{"formula": "Cs2NiO3", "sg": "#63", "xc": "r2SCAN+U", "crystal density [g cm⁻³]": 5.43, "ΔE vs. competing phases [meV/atom]": 127}
{"formula": "PbCu2O2", "sg": "C2/c", "xc": "r²SCAN", "net spin moment [Bohr magnetons per atom]": 0.00}
{"formula": "Mg2Ni12P7", "sg": "#174", "xc": "r²SCAN", "crystal density [g cm⁻³]": 6.52, "ΔE vs. competing phases [meV/atom]": -4, "energy of cohesion [eV/atom]": 4.53, "DOS at E_F [per eV per atom]": 0.64}
{"formula": "K2HfSb2", "sg": "#72", "xc": "PBE", "net spin moment [Bohr magnetons per atom]": 0.00}
{"formula": "V3OsB4", "sg": "#25", "xc": "PBE", "net spin moment [Bohr magnetons per atom]": 0.00}
{"formula": "SmMgCu", "sg": "#189", "xc": "r²SCAN", "remark": "4f moments left out", "net spin moment [Bohr magnetons per atom]": 0.00}
{"formula": "Mn3Sb2As", "sg": "#63", "xc": "r²SCAN", "largest site-resolved magnetic moment [μ_B]": 3.83, "magnetization [T]": 1.07, "spin polarization ratio at the Fermi energy (absolute value) [%]": 7, "ferromagnetic stabilization energy relative to the lowest competing magnetic order [meV per magnetic atom]": 50}
{"formula": "FeO(OH)·H2O", "sg": "#4", "xc": "r2SCAN+U+rVV10", "net spin moment [Bohr magnetons per atom]": 0.00}